{"compound": "lutetium gallium carbide LuGa3C3", "space_group": "Cc, monoclinic", "method": "SevenNet-l3i5 (machine-learned potential)", "remark": "without LO-TO splitting", "highest Γ-point phonon frequency [cm^-1]": 687}